At the ωB97M-V//r2SCAN+rVV10 level, Ta(NtBu)(NEt2)3 adsorbed on hydroxylated β-Ga2O3(010), with 5.8 terminal OH and 5.8 bridging OH per nm² (coverage 0.49 per nm², reacted: TaC16H40N4 (with H from the surface, on O)) (remark: not checked against measurements; other products may be lower) shows a reactive adsorption energy from the gas (negative if exothermic) of -2.24 eV.
According to HSE06-D3//r2SCAN+rVV10, HCOOH on the Si(100)-(2×1):F surface, one F on every dimer atom (coverage 0.85 per nm², reacted: 1 of its O on 1 Si, its C on 1 Si, inserted into a surface bond, and in the surface 1 Si-Si bond opened) (remark: not checked against measurements; other products may be lower) has a reactive adsorption energy from the gas (negative if exothermic) of -1.29 eV.
At the r2SCAN+rVV10 level, HBr adsorbed on GaN(10-10) with one NH2 on each top Ga and one H on each top N (coverage 1.01 per nm², reacted: split into Br (unbound) and H (on N), 1 Br-H bond opened) (remark: not checked against measurements; other products may be lower) shows a reactive adsorption energy from the gas (negative if exothermic) of -1.81 eV.
According to r2SCAN+rVV10, AlMe2(OiPr) adsorbed on bare monoclinic HfO2(001) (coverage 0.95 per nm², reacted: split into AlC4H10O (on Hf and O) and CH3 (on Hf), 1 Al-C bond opened) (remark: not checked against measurements; counts from the monomer, though the vapour can be largely dimers; the surface is metastable, as it has a lower form; other products may be lower) has a reactive adsorption energy from the gas (negative if exothermic) of -4.70 eV.
At the ωB97M-V//r2SCAN+rVV10 level, Si2Cl6 on clean β-Si3N4(0001) (coverage 0.67 per nm², reacted: split into Si2Cl4 (on N and Si) and 2 × Cl (on Si), 3 Si-Cl bonds opened and 1 Si-Cl bond formed) (remark: not checked against measurements; the surface is metastable, as it has a lower form; other products may be lower) shows a reactive adsorption energy from the gas (negative if exothermic) of -7.59 eV.